First-principles data

Mn5Sb4 in I4/m was studied in DFT-r2SCAN, where its shear modulus equals 20.2 GPa, its tensile modulus equals 52.0 GPa, its Poisson's ratio (μ) equals 0.29, its crystal density equals 6.25 g/cc, its incompressibility K equals 40.4 GPa and its universal anisotropic index equals 1.6.

Within r²SCAN+rVV10, Y<sub>8</sub>Si<sub>3</sub>Te<sub>4</sub>S in R-3m is found to have a shear modulus of 46.0 GPa, a tensile modulus of 113 GPa, a Poisson's ratio (μ) of 0.23, a crystal density of 5.22 g/cc, an incompressibility K of 70.1 GPa and a universal anisotropic index of 0.75.